Computed values

Within r2SCAN with HSE06 band edges, Ir incorporated on the Ti sublattice (IrTi) in rhombohedral PZT 50/50 (Pb2ZrTiO6) (R3m) (with the pure elements as reservoirs) (remark: not checked against measurements) is found to have a formation energy with the Fermi level at midgap of 7.98 eV and a most stable charge state with the Fermi level at midgap of -1 e.
A complex of F in an interstitial position and Mn incorporated on the Ga sublattice (F(i)–Mn(Ga)) in alpha-gallium(III) nitride (charge +1, spin 1, about Cs symmetry) was studied in HSE (remark: may be spin-contaminated), where its net spin magnetization summed over all F sites equals -0.01 electrons, its net spin magnetization summed over all Ga sites equals 0.09 electrons, its net spin magnetization summed over all Mn sites equals 2.76 electrons and its net spin magnetization summed over all N sites equals -0.84 electrons.